First-principles data

SrSnS$_3$ (R$\bar{3}$)
functional: HSEsol
theoretical bandgap: 2.41 eV

Zr$_2$CrZn(110) surface (P4/mmm), 6.9 Å thick film
functional: hybrid DFT (HSE06)
theoretical bandgap: 0.00 eV